Simulation summary

r2SCAN run on BaCaAgF7 (P21/c, No. 14) finished: elastic tensor component C11 = 62.7 GPa, elastic tensor component C12 = 44.8 GPa, elastic tensor component C13 = 34.2 GPa, elastic tensor component C22 = 79.4 GPa, elastic tensor component C23 = 34.7 GPa, elastic tensor component C33 = 86.8 GPa
r2SCAN run on Sc3RuIr2 (P-3m1, No. 164), 99Ru Mössbauer spectroscopy finished: Ru isomer shift δ (vs. Ru metal) = -0.22 mm/s, signed quadrupole coupling constant (QCC) of Ru = 0.02 mm/s, principal EFG component Vzz at the Ru site = 0.24 ×10²¹ V/m², EFG asymmetry parameter η at the Ru site = 0.00
r2SCAN run on MoNiRu (P21/m, No. 11) finished: incompressibility = 279 GPa
r2SCAN run on Ca2Ag4Ga3Al (P-4m2, No. 115) finished: Drude plasma energy ħΩ_p = 6.26 eV, Fermi-surface rms average of vF = 8.18 ×10⁵ m/s, bulk resistivity × electron mean free path = 10.5 ×10⁻¹⁶ Ω m², smallest intraband plasma frequency = 5.70 eV, largest principal plasma frequency = 6.53 eV, product of resistivity and electron mean free path along the most favourable axis = 9.47 ×10⁻¹⁶ Ω m²